Relaxed structures from a DFT study of these cases:
- Si on Ga's site with added H near the interface of Si3N4 on the polar faces of Al0.25Ga0.75N
- Si on Ga's site near the interface of Si3N4 on the polar faces of Al0.25Ga0.75N

They can include metastable forms and reference structures, such as a clean host or a free molecule. Learned potentials proposed many of the starting structures, and made any amorphous part.

A periodic cell (Al20Ga54H22N146Si51, charge +2), relaxed in r2SCAN:
293
Lattice="11.4786 0 0 -0.4415 11.4701 0 -0.3003 -0.2072 23.7841" pbc="T T T"
H 7.228 10.355 0.012
N 10.191 1.197 0.474
N 0.034 6.622 0.551
N 9.167 4.395 0.672
N 6.982 1.978 0.797
N 3.825 2.709 0.833
N 0.746 3.509 0.834
N 6.08 5.021 0.758
N 2.121 8.895 0.821
N 10.55 9.669 0.836
N 4.297 11.079 0.779
N 3.1 5.791 0.949
N 8.3 7.365 0.938
N 5.227 8.038 0.896
N 1.629 0.414 0.95
N 7.452 10.429 0.996
Ga 8.738 2.486 1.226
Al 0.394 1.672 1.346
Ga 1.799 7.045 1.333
Ga 10.136 7.841 1.329
Al 9.232 10.973 1.284
Ga 6.519 0.279 1.423
Ga 3.355 0.892 1.427
Ga 5.676 3.186 1.384
Ga 2.57 4.084 1.445
Ga 10.942 4.849 1.37
Ga 7.822 5.549 1.414
Al 4.762 6.263 1.434
Al 0.839 10.183 1.387
Ga 6.965 8.642 1.503
Ga 3.892 9.332 1.484
N 9.207 10.941 3.218
N 0.348 1.737 3.278
N 8.783 2.502 3.255
N 10.956 4.81 3.289
N 7.806 5.513 3.345
N 0.859 10.071 3.311
N 6.518 0.199 3.379
N 3.48 0.946 3.387
N 5.648 3.308 3.354
N 2.567 4.047 3.402
N 4.825 6.324 3.366
N 1.754 7.112 3.35
N 10.088 7.826 3.359
N 6.917 8.623 3.426
N 3.88 9.319 3.419
Ga 1.681 0.439 3.912
Ga 10.086 1.238 3.942
Ga 6.987 2.008 3.92
Ga 9.192 4.268 3.936
Al 3.049 5.816 3.903
Ga 0.025 6.539 3.893
Ga 8.236 7.308 3.883
Ga 10.544 9.697 3.851
Ga 3.894 2.744 3.981
Ga 0.804 3.495 3.957
Al 6.069 5.037 3.962
Al 5.192 8.076 4.001
Al 2.13 8.854 3.985
Ga 7.444 10.434 3.958
Ga 4.335 11.14 4.03
N 2.992 5.839 5.84
N 1.677 0.431 5.912
N 10.094 1.196 5.916
N 6.984 1.95 5.901
N 3.883 2.737 5.931
N 0.768 3.53 5.92
N 9.248 4.287 5.895
N 6.096 5.031 5.854
N -0.011 6.517 5.892
N 8.277 7.33 5.864
Ga 10.088 7.787 5.889
N 5.178 8.128 5.889
N 2.14 8.854 5.906
N 10.523 9.629 5.859
N 7.433 10.447 5.933
N 4.367 11.123 5.99
Al 6.546 0.211 6.53
Ga 8.753 2.483 6.509
Ga 5.659 3.245 6.529
Ga 2.566 4.044 6.517
Al 10.973 4.776 6.516
Ga 7.858 5.523 6.487
Ga 4.768 6.312 6.509
Al 1.729 7.09 6.482
Ga 6.953 8.647 6.493
Al 3.881 9.368 6.521
Ga 3.448 0.953 6.562
Ga 0.382 1.732 6.562
Ga 0.807 10.127 6.55
Ga 9.212 10.893 6.553
H 10.233 8.393 7.739
N 6.562 0.206 8.438
N 10.983 4.828 8.411
N 7.842 5.574 8.424
N 1.72 7.107 8.371
N 6.939 8.635 8.438
N 3.887 9.336 8.414
N 3.407 0.983 8.528
N 0.416 1.717 8.534
N 8.766 2.49 8.454
N 5.633 3.282 8.489
N 2.609 4.01 8.481
N 4.827 6.319 8.469
N 0.685 10.17 8.602
N 9.328 10.829 8.572
N 10.152 8.114 8.715
Ga 9.2 4.314 9.037
Ga 8.263 7.371 9.041
Al 5.202 8.094 9.031
Ga 10.103 1.257 9.133
Ga 6.98 2 9.102
Al 3.896 2.754 9.106
Ga 0.846 3.534 9.145
Al 6.104 5.034 9.053
Ga 3.029 5.811 9.094
Ga 0.001 6.598 9.057
Ga 2.14 8.849 9.14
Ga 7.431 10.4 9.112
Ga 4.313 11.135 9.077
Al 1.704 0.475 9.191
Si 10.572 9.789 9.302
N 6.13 5.005 10.942
N 8.34 7.386 10.926
N 5.209 8.094 10.911
N 3.901 2.767 11
N 9.194 4.323 10.95
N 2.964 5.848 11.033
N -0.016 6.646 10.957
N 4.26 11.054 11.009
N 1.677 0.457 11.098
N 10.065 1.305 11.063
N 7.039 1.987 11.065
N 0.816 3.502 11.137
N 2.179 8.81 11.086
N 10.552 9.774 11.081
N 7.426 10.416 11.054
Ga 6.454 0.181 11.605
Al 8.779 2.595 11.591
Ga 5.666 3.233 11.645
Ga 10.964 4.866 11.551
Ga 7.854 5.621 11.601
Ga 4.784 6.276 11.566
Ga 10.094 7.894 11.601
Ga 6.972 8.6 11.58
Al 3.936 9.274 11.624
Ga 3.474 0.979 11.726
Al 0.35 1.718 11.677
Al 1.676 7.069 11.696
Ga 2.608 4.062 11.796
Ga 9.094 11.064 11.789
Ga 0.987 10.136 11.893
H 0.219 1.489 13.243
H 3.655 1.11 13.293
N 6.096 0.026 13.43
N 8.945 2.961 13.389
N 10.791 5.22 13.461
N 8.084 5.791 13.501
N 5.012 6.117 13.454
N 9.998 7.856 13.481
N 6.977 8.295 13.452
N 1.394 7.161 13.551
N 4.057 8.704 13.557
N 5.58 3.147 13.73
N 2.956 4.288 13.658
N 9.034 -0.006 13.795
N 1.561 9.838 13.807
H 6.553 3.402 13.943
H -0.017 4.557 13.893
Si 9.148 4.581 13.951
Si 8.398 7.438 14.012
H 4.261 9.635 13.961
Si -0.213 6.861 14.124
Si 5.488 7.625 14.054
Si 4.557 4.665 14.222
H 0.446 2.657 14.302
Si 2.384 8.348 14.326
H 9.334 10.978 14.364
Si 5.626 1.357 14.476
Si 6.963 11.186 14.49
Si 8.849 1.738 14.574
N 0.55 3.407 14.996
Si 2.174 3.909 15.124
Si 0.89 10.615 15.111
N 7.279 1.388 15.152
N 1.526 0.815 15.373
N 10.665 10.657 15.529
N 9.201 4.326 15.612
N 3.373 2.748 15.705
N 8.468 7.873 15.712
N 4.665 0.476 15.771
N 10.104 1.845 15.767
N 5.689 7.662 15.759
N 6.59 10.182 15.79
N 4.71 4.846 15.948
N -0.387 6.805 15.867
Si 10.621 3.467 16.034
N 2.807 8.054 16.005
Si -0.097 0.815 16.144
Si 3.024 1.187 16.143
H 9.035 5.112 16.229
N 1.949 5.266 16.243
Si 7.036 8.595 16.304
N 1.279 10.022 16.741
Si 4.54 3.353 16.845
Si 9.803 7.593 16.757
Si 4.37 7.935 16.755
Si 5.27 10.87 16.787
H 6.439 2.088 16.945
Si 0.5 5.76 17.008
Si 3.44 5.402 17.058
Si -0.372 10.201 17.152
N 4.241 9.584 17.385
N 11.078 4.217 17.472
Si 2.505 9.174 17.457
N 5.698 2.376 17.588
H 6.806 6.048 17.694
N 2.592 1.357 17.788
N 10.296 8.921 17.798
N -0.145 0.318 17.862
N 9.395 6.436 17.941
N 6.852 0.124 18.036
N 4.05 6.709 17.955
N 7.082 8.77 18.013
N 3.488 4.011 18.055
H 2.04 0.618 18.195
N 0.602 6.754 18.443
H 8.74 2.144 18.515
Si 7.924 5.993 18.65
Si 7.371 10.363 18.743
Si 2.667 2.737 18.793
Si 10.061 3.889 18.912
Si 5.913 1.279 19.016
N 9.643 2.209 18.978
N 8.354 4.43 19.198
Si 10.563 6.515 19.227
N 2.104 8.854 19.191
Si 10.358 0.686 19.275
N 8.977 10.673 19.364
Si 10.109 9.299 19.503
Si 6.498 8.124 19.575
Si 4.27 6.281 19.679
N 4.979 -0.066 19.817
N 1.294 3.03 19.825
Si 1.603 7.272 19.795
N 10.927 4.982 19.938
N 3.808 2.302 19.978
N 5.421 4.906 20.024
N 2.56 5.863 20.132
N 7.495 6.862 20.105
N 4.89 7.926 20.129
N 6.397 2.478 20.237
N 9.896 7.772 20.176
N 6.641 9.752 20.18
Si 7.105 4.047 20.29
N 2.14 0.319 20.363
Si 1.714 10.065 20.438
Si 1.125 4.657 20.469
N -0.03 9.888 20.461
Si 3.772 0.742 20.65
Si 4.89 3.371 20.61
Si 4.779 9.734 20.661
Si 1.125 1.596 20.904
N 10.985 0.936 20.995
H -0.39 10.702 20.976
Si 8.689 7.374 21.325
N 0.701 7.372 21.423
H 0.16 8.237 21.381
N 3.134 9.874 21.537
Si 7.26 10.087 21.777
N 8.365 0.279 22.014
N 7.341 4.323 22.033
N 0.772 4.829 22.189
N 9.54 6.029 22.225
N 8.204 8.739 22.198
H 7.554 0.834 22.31
N 4.068 0.941 22.333
N 4.498 3.648 22.268
N 5.529 10.144 22.272
Si 9.803 1.256 22.354
N 1.663 2.291 22.395
N 10.103 3.034 22.375
H 5.464 6.149 22.397
Si -0.17 6.24 22.49
Si 8.952 4.4 22.675
Si 5.755 4.754 22.781
Si 4.045 10.826 22.806
Si 3.416 2.411 22.89
Si 0.367 3.344 22.888
H 1.905 8.678 23.583
H 10.186 9.419 23.595
H 7.964 7.327 23.708
H 4.944 7.89 23.658

A periodic cell (Al20Ga54H22N146Si51, charge +2), relaxed in r2SCAN:
293
Lattice="11.4786 0 0 -0.4415 11.4701 0 -0.3003 -0.2072 23.7841" pbc="T T T"
H 7.221 10.32 0.024
N 10.185 1.2 0.478
N 0.032 6.627 0.545
N 9.166 4.405 0.686
N 6.976 1.98 0.797
N 3.821 2.712 0.843
N 0.739 3.518 0.845
N 6.077 5.026 0.775
N 2.11 8.895 0.841
N 10.545 9.677 0.818
N 4.292 11.078 0.784
N 8.286 7.366 0.918
N 5.225 8.04 0.913
N 1.622 0.416 0.96
N 3.085 5.801 0.968
N 7.446 10.42 1.005
Ga 8.731 2.496 1.232
Ga 10.123 7.85 1.313
Al 9.228 10.967 1.294
Ga 6.518 0.278 1.423
Ga 3.348 0.892 1.435
Al 0.388 1.678 1.353
Ga 5.673 3.19 1.396
Ga 10.941 4.869 1.398
Ga 7.822 5.566 1.441
Al 4.751 6.266 1.449
Ga 1.775 7.047 1.371
Al 0.823 10.184 1.402
Ga 2.563 4.089 1.458
Ga 6.968 8.628 1.535
Ga 3.884 9.329 1.492
N 9.203 10.936 3.224
N 0.338 1.751 3.278
N 8.772 2.511 3.254
N 10.948 4.841 3.317
N 10.081 7.833 3.286
N 0.839 10.071 3.323
N 6.503 0.203 3.377
N 3.468 0.95 3.393
N 5.64 3.317 3.362
N 2.556 4.049 3.413
N 7.807 5.54 3.371
N 4.806 6.326 3.378
N 1.715 7.111 3.381
N 3.873 9.317 3.426
N 6.925 8.608 3.452
Ga 1.662 0.44 3.902
Ga 10.075 1.24 3.925
Ga 6.978 2.012 3.916
Ga 9.184 4.28 3.94
Al 3.022 5.824 3.911
Ga 10.521 9.643 3.887
Ga 7.43 10.43 3.946
Ga 3.882 2.748 3.985
Ga 0.786 3.514 3.96
Al 6.067 5.051 3.966
Ga -0.052 6.604 3.979
Ga 8.309 7.335 3.957
Al 5.191 8.074 4.007
Al 2.114 8.853 3.988
Ga 4.321 11.139 4.027
N 1.663 0.445 5.908
N 10.075 1.22 5.896
N 6.966 1.953 5.899
N 3.868 2.74 5.94
N 0.751 3.538 5.927
N 9.233 4.292 5.902
N 6.083 5.035 5.858
N 2.971 5.84 5.852
N 8.31 7.352 5.911
N 5.157 8.126 5.897
N 2.128 8.855 5.911
N 10.501 9.642 5.851
N 7.394 10.45 5.915
N -0.057 6.559 5.952
N 4.342 11.124 5.992
Al 6.52 0.212 6.512
Ga 0.362 1.737 6.546
Ga 8.736 2.494 6.496
Ga 5.647 3.25 6.52
Ga 2.546 4.047 6.514
Al 10.959 4.797 6.513
Ga 7.85 5.543 6.477
Ga 4.749 6.308 6.503
Al 1.7 7.091 6.484
Ga 10.084 7.867 6.476
Ga 6.945 8.636 6.473
Al 3.862 9.365 6.518
Ga 0.782 10.133 6.501
Ga 9.18 10.909 6.477
Ga 3.427 0.954 6.555
N 6.521 0.206 8.428
N 10.97 4.809 8.418
N 7.818 5.548 8.421
N 1.707 7.105 8.388
N 6.912 8.617 8.426
N 3.864 9.327 8.423
N 3.369 0.966 8.541
N 0.393 1.694 8.538
N 8.746 2.474 8.451
N 5.611 3.269 8.487
N 2.587 4.002 8.486
N 4.805 6.301 8.469
N 10.095 8.023 8.469
N 9.254 10.822 8.472
N 0.629 10.135 8.578
Ga 9.185 4.301 9.019
Al 6.09 5.021 9.04
Ga -0.046 6.61 9.015
Ga 8.268 7.353 8.989
Al 5.19 8.072 9.005
Si 10.45 9.661 9.025
Ga 10.076 1.221 9.094
Ga 6.961 1.992 9.085
Al 3.873 2.747 9.086
Ga 0.824 3.519 9.133
Ga 3.007 5.805 9.09
Ga 2.107 8.851 9.126
Ga 7.382 10.385 9.059
Ga 4.287 11.126 9.062
Al 1.658 0.429 9.166
N 10.28 9.695 10.845
N 9.196 4.314 10.941
N 6.127 4.989 10.937
N -0.006 6.649 10.935
N 8.332 7.359 10.891
N 5.235 8.049 10.89
N 10.049 1.278 11.04
N 3.899 2.783 10.99
N 2.957 5.848 11.041
N 7.351 10.403 11.015
N 4.232 11.041 11.016
N 1.657 0.417 11.111
N 7.031 1.976 11.06
N 0.811 3.478 11.14
N 2.223 8.818 11.109
H -0.309 10.108 11.116
Ga 10.968 4.861 11.53
Ga 6.426 0.183 11.602
Al 8.775 2.591 11.573
Ga 5.673 3.233 11.638
Ga 7.854 5.607 11.584
Ga 4.785 6.25 11.564
Ga 10.075 7.836 11.56
Ga 6.986 8.571 11.553
Al 4.019 9.227 11.603
Ga 3.505 1.037 11.701
Al 0.321 1.703 11.682
Al 1.676 7.075 11.699
Ga 8.979 11.074 11.728
Ga 2.594 4.068 11.8
Ga 1.514 10.277 12.11
H 0.211 1.462 13.247
H 3.557 1.073 13.272
N 6.092 0.037 13.436
N 8.966 2.954 13.373
N 10.815 5.226 13.448
N 10.023 7.869 13.449
N 7.001 8.29 13.436
N 8.113 5.795 13.486
N 5.038 6.099 13.454
N 1.414 7.186 13.559
N 4.105 8.673 13.557
N 5.588 3.136 13.736
N 2.966 4.286 13.66
N 9.032 -0.019 13.767
H 6.563 3.397 13.935
H 0.008 4.563 13.88
Si 9.171 4.579 13.936
N 1.718 9.854 13.921
Si 8.425 7.444 14
H 4.307 9.604 13.961
Si -0.198 6.87 14.119
Si 5.53 7.601 14.056
Si 4.568 4.656 14.229
H 0.464 2.653 14.3
H 9.34 10.956 14.308
Si 2.458 8.3 14.366
Si 5.66 1.366 14.503
Si 6.969 11.18 14.486
Si 8.873 1.732 14.56
N 0.565 3.404 14.991
Si 2.187 3.909 15.13
N 7.309 1.384 15.151
Si 0.943 10.616 15.18
N 1.553 0.816 15.389
N 10.711 10.638 15.537
N 9.217 4.317 15.597
N 3.393 2.752 15.708
N 8.495 7.883 15.7
N 4.688 0.483 15.784
N 10.127 1.834 15.75
N 5.722 7.654 15.761
N 6.604 10.181 15.789
N -0.373 6.809 15.862
Si 10.636 3.46 16.029
N 4.721 4.851 15.953
N 2.845 8.025 16.033
Si -0.082 0.804 16.149
Si 3.051 1.197 16.16
H 9.044 5.098 16.217
N 1.96 5.265 16.246
Si 7.062 8.597 16.306
Si 9.818 7.592 16.759
Si 4.412 7.923 16.775
N 1.309 10.009 16.786
Si 5.291 10.87 16.799
Si 4.556 3.362 16.857
H 6.464 2.103 16.965
Si 0.508 5.758 17.011
Si 3.449 5.406 17.066
Si -0.352 10.195 17.175
N 4.268 9.575 17.391
N 11.086 4.213 17.467
Si 2.539 9.156 17.492
N 5.713 2.385 17.598
H 6.822 6.043 17.692
N 2.609 1.362 17.798
N 10.305 8.917 17.805
N -0.135 0.317 17.865
N 9.408 6.432 17.938
N 6.862 0.128 18.042
N 4.078 6.702 17.97
N 7.097 8.772 18.014
N 3.496 4.013 18.059
H 2.07 0.616 18.211
N 0.615 6.753 18.443
H 8.732 2.144 18.552
Si 7.936 5.99 18.652
Si 2.681 2.74 18.806
Si 7.381 10.365 18.751
Si 10.069 3.887 18.913
Si 5.918 1.282 19.03
N 9.656 2.207 18.971
N 8.363 4.428 19.203
Si 10.576 6.512 19.229
N 2.125 8.843 19.21
Si 10.367 0.687 19.285
N 8.988 10.674 19.366
Si 10.114 9.295 19.513
Si 6.51 8.126 19.584
Si 4.286 6.276 19.697
N 4.984 -0.066 19.82
N 1.306 3.027 19.832
Si 1.612 7.264 19.81
N 10.941 4.979 19.934
N 3.829 2.3 19.98
N 5.432 4.901 20.032
N 2.572 5.857 20.138
N 7.506 6.86 20.104
N 4.903 7.925 20.139
N 6.413 2.477 20.248
N 9.905 7.767 20.177
N 6.647 9.754 20.183
Si 7.116 4.05 20.304
N 2.147 0.319 20.368
Si 1.133 4.652 20.48
N -0.021 9.887 20.46
Si 1.725 10.063 20.451
Si 4.904 3.368 20.628
Si 3.78 0.741 20.659
Si 4.788 9.733 20.672
Si 1.131 1.594 20.916
N 10.99 0.936 21.002
H -0.38 10.703 20.973
Si 8.699 7.371 21.33
N 0.709 7.366 21.424
H 0.168 8.231 21.382
N 3.142 9.876 21.544
Si 7.267 10.092 21.783
N 8.368 0.283 22.013
N 7.345 4.328 22.045
N 0.777 4.826 22.193
N 9.548 6.027 22.221
N 8.214 8.745 22.185
H 7.558 0.835 22.32
N 4.072 0.943 22.339
N 4.503 3.648 22.279
N 5.535 10.148 22.275
Si 9.804 1.258 22.372
N 1.664 2.292 22.405
N 10.104 3.036 22.382
H 5.464 6.148 22.405
Si -0.163 6.238 22.503
Si 8.954 4.405 22.693
Si 5.758 4.756 22.802
Si 4.049 10.828 22.817
Si 3.418 2.413 22.904
Si 0.365 3.347 22.901
H 1.888 8.665 23.603
H 10.191 9.445 23.577
H 7.924 7.317 23.69
H 4.951 7.89 23.676

A periodic cell (Al20Ga54H22N146Si51, charge +2), relaxed in r2SCAN:
293
Lattice="11.4786 0 0 -0.4415 11.4701 0 -0.3003 -0.2072 23.7841" pbc="T T T"
H 7.292 10.349 0.03
N 10.194 1.198 0.489
N 0.036 6.627 0.553
N 9.171 4.402 0.682
N 6.985 1.982 0.787
N 3.828 2.714 0.836
N 0.747 3.518 0.841
N 6.085 5.027 0.766
N 2.12 8.897 0.85
N 4.301 11.079 0.78
N 8.304 7.366 0.93
N 5.238 8.039 0.896
N 10.558 9.678 0.852
N 1.634 0.411 0.996
N 3.1 5.798 0.954
N 7.469 10.429 1.022
Ga 8.737 2.498 1.223
Al 0.399 1.685 1.346
Ga 10.137 7.843 1.319
Al 9.245 10.977 1.309
Ga 6.524 0.283 1.41
Ga 3.371 0.897 1.425
Ga 5.681 3.192 1.385
Ga 2.574 4.089 1.448
Ga 10.946 4.862 1.388
Ga 7.827 5.56 1.431
Al 4.764 6.265 1.438
Ga 1.791 7.04 1.353
Al 0.84 10.181 1.415
Ga 6.977 8.631 1.513
Ga 3.905 9.33 1.48
N 8.779 2.514 3.246
N 0.349 1.762 3.268
N 10.956 4.837 3.306
N 10.094 7.839 3.33
N 9.222 10.93 3.271
N 6.515 0.208 3.365
N 3.495 0.954 3.38
N 5.656 3.317 3.353
N 2.572 4.049 3.403
N 7.817 5.536 3.36
N 4.823 6.325 3.368
N 1.736 7.104 3.363
N 6.934 8.608 3.432
N 3.895 9.318 3.412
N 0.846 10.069 3.371
Ga 10.533 9.641 3.841
Ga 1.688 0.475 3.876
Ga 10.092 1.27 3.919
Ga 6.988 2.014 3.92
Ga 9.194 4.282 3.94
Al 3.046 5.818 3.908
Ga 8.293 7.326 3.942
Ga 7.416 10.424 3.936
Ga 3.903 2.754 3.981
Ga 0.805 3.521 3.958
Al 6.079 5.048 3.964
Ga -0.016 6.581 3.96
Al 5.207 8.07 4.002
Al 2.154 8.832 3.972
Ga 4.337 11.141 4.026
N 2.999 5.836 5.843
N 1.704 0.488 5.865
N 10.096 1.259 5.876
N 6.985 1.951 5.901
N 3.896 2.749 5.929
N 0.777 3.533 5.919
N 9.249 4.302 5.9
N 6.098 5.033 5.855
N -0.012 6.522 5.918
N 8.298 7.34 5.886
N 5.192 8.121 5.889
N 2.189 8.828 5.878
N 7.384 10.445 5.896
N 4.359 11.122 5.987
N 10.537 9.643 6.233
Ga 10.074 7.712 6.423
Ga 0.97 10.18 6.433
Ga 9.099 11.016 6.448
Al 6.526 0.217 6.534
Ga 8.744 2.516 6.516
Ga 5.665 3.253 6.536
Ga 2.572 4.046 6.523
Al 10.984 4.773 6.522
Ga 7.852 5.532 6.495
Ga 4.771 6.308 6.517
Al 1.733 7.076 6.488
Ga 6.961 8.634 6.503
Al 3.911 9.357 6.527
Ga 3.467 0.976 6.565
Ga 0.387 1.744 6.559
Si 10.541 9.639 8.16
N 6.564 0.193 8.439
N 10.987 4.807 8.417
N 7.839 5.558 8.431
N 1.721 7.096 8.376
N 10.119 7.967 8.406
N 6.941 8.625 8.445
N 3.885 9.325 8.418
N 3.398 0.968 8.527
N 0.411 1.69 8.526
N 8.772 2.466 8.458
N 5.632 3.271 8.493
N 2.607 3.998 8.484
N 4.826 6.31 8.475
N 0.711 10.145 8.474
N 9.288 10.824 8.45
Ga 9.203 4.298 9.039
Ga -0.025 6.607 9.04
Ga 8.299 7.367 9.025
Al 5.206 8.084 9.04
Ga 10.107 1.209 9.135
Ga 6.982 1.989 9.107
Al 3.891 2.743 9.111
Ga 0.842 3.519 9.147
Al 6.106 5.026 9.06
Ga 3.025 5.803 9.102
Ga 2.126 8.837 9.143
Ga 7.441 10.381 9.12
Ga 4.313 11.124 9.081
Al 1.684 0.434 9.18
H 10.681 10.094 10.546
N 6.133 5.004 10.947
N -0.023 6.664 10.946
N 8.364 7.397 10.916
N 5.215 8.089 10.918
N 3.902 2.764 11.003
N 9.197 4.314 10.953
N 2.96 5.847 11.042
N 4.269 11.048 11.012
N 1.677 0.431 11.085
N 10.061 1.278 11.063
N 7.04 1.983 11.068
N 0.814 3.492 11.135
N 2.17 8.824 11.094
N 7.45 10.419 11.066
Ga 10.967 4.872 11.541
N 10.571 9.817 11.524
Ga 6.461 0.175 11.611
Al 8.784 2.584 11.59
Ga 5.668 3.231 11.647
Ga 7.864 5.624 11.594
Ga 4.784 6.271 11.572
Ga 10.102 7.908 11.632
Ga 6.987 8.597 11.582
Al 3.937 9.267 11.624
Ga 3.471 0.971 11.714
Al 0.352 1.698 11.667
Al 1.67 7.078 11.696
Ga 2.605 4.057 11.801
Ga 9.08 11.078 11.91
Ga 1.014 10.143 12.008
H 0.234 1.476 13.237
H 3.635 1.097 13.284
N 6.101 0.037 13.441
N 8.949 2.941 13.393
N 10.802 5.199 13.458
N 8.078 5.767 13.5
N 5.01 6.11 13.461
N 9.992 7.805 13.513
N 6.984 8.276 13.455
N 1.393 7.165 13.558
N 4.064 8.691 13.564
N 5.576 3.144 13.734
N 2.953 4.281 13.666
N 9.024 0.003 13.852
H 6.549 3.401 13.946
H -0.011 4.528 13.882
Si 9.154 4.565 13.944
N 1.615 9.841 13.867
Si 8.396 7.41 14.027
H 4.263 9.623 13.968
Si -0.211 6.839 14.139
Si 5.493 7.617 14.059
Si 4.555 4.66 14.228
H 0.451 2.643 14.317
Si 2.398 8.334 14.347
H 9.325 10.981 14.415
Si 5.619 1.363 14.489
Si 6.951 11.197 14.521
Si 8.84 1.744 14.603
N 0.553 3.393 15.01
Si 2.175 3.901 15.134
Si 0.905 10.609 15.149
N 7.265 1.399 15.181
N 1.527 0.811 15.395
N 10.674 10.649 15.547
N 9.206 4.317 15.609
N 3.379 2.742 15.714
N 8.463 7.855 15.727
N 4.663 0.47 15.785
N 10.102 1.841 15.789
N 5.689 7.656 15.766
N 6.585 10.177 15.804
N -0.382 6.79 15.884
Si 10.624 3.462 16.045
N 4.711 4.841 15.956
N 2.811 8.04 16.026
Si -0.097 0.809 16.16
Si 3.027 1.184 16.159
H 9.025 5.1 16.224
N 1.95 5.256 16.255
Si 7.036 8.588 16.314
Si 9.804 7.581 16.766
Si 4.375 7.927 16.768
N 1.282 10.018 16.776
Si 5.265 10.864 16.801
Si 4.543 3.35 16.856
H 6.436 2.08 16.954
Si 0.502 5.752 17.023
Si 3.442 5.398 17.067
Si -0.372 10.195 17.172
N 4.243 9.575 17.401
N 11.078 4.21 17.485
Si 2.509 9.162 17.477
N 5.699 2.372 17.601
H 6.808 6.043 17.707
N 2.595 1.355 17.803
N 10.293 8.913 17.809
N -0.146 0.313 17.878
N 6.853 0.119 18.047
N 9.397 6.429 17.955
N 4.057 6.701 17.968
N 7.081 8.764 18.023
N 3.491 4.007 18.066
H 2.039 0.616 18.207
H 8.744 2.139 18.518
N 0.606 6.747 18.458
Si 7.926 5.989 18.662
Si 2.668 2.735 18.805
Si 7.371 10.357 18.752
Si 10.061 3.884 18.924
Si 5.917 1.274 19.026
N 9.641 2.203 18.993
N 8.354 4.425 19.209
Si 10.565 6.509 19.239
N 2.11 8.845 19.209
Si 10.356 0.681 19.288
N 8.976 10.667 19.377
Si 10.108 9.293 19.514
Si 6.499 8.12 19.586
Si 4.273 6.275 19.691
N 4.978 -0.067 19.826
N 1.293 3.025 19.835
Si 1.606 7.265 19.81
N 3.804 2.304 19.995
N 5.425 4.902 20.034
N 10.928 4.977 19.95
N 2.563 5.856 20.145
N 7.497 6.859 20.118
N 4.891 7.921 20.142
N 6.398 2.472 20.249
N 9.899 7.767 20.189
N 6.639 9.748 20.189
Si 7.107 4.041 20.301
N 2.139 0.315 20.375
Si 1.715 10.06 20.45
Si 1.126 4.653 20.478
N -0.029 9.883 20.47
Si 4.892 3.369 20.621
Si 3.771 0.741 20.658
Si 4.78 9.729 20.669
Si 1.124 1.592 20.914
N 10.984 0.932 21.008
H -0.389 10.698 20.983
Si 8.691 7.373 21.335
N 0.705 7.37 21.435
H 0.163 8.234 21.389
N 3.135 9.871 21.548
Si 7.259 10.087 21.784
N 8.364 0.278 22.026
N 7.344 4.321 22.043
N 0.775 4.827 22.197
N 9.543 6.028 22.233
N 8.208 8.742 22.205
H 7.553 0.835 22.32
N 4.067 0.941 22.341
N 4.502 3.65 22.278
N 5.532 10.142 22.28
Si 9.803 1.255 22.362
N 1.659 2.285 22.409
N 10.102 3.032 22.387
H 5.47 6.151 22.402
Si -0.167 6.239 22.498
Si 8.953 4.403 22.686
Si 5.76 4.756 22.79
Si 4.048 10.826 22.809
Si 3.418 2.414 22.895
Si 0.366 3.346 22.896
H 1.887 8.684 23.61
H 10.204 9.449 23.609
H 7.96 7.321 23.7
H 4.961 7.888 23.658
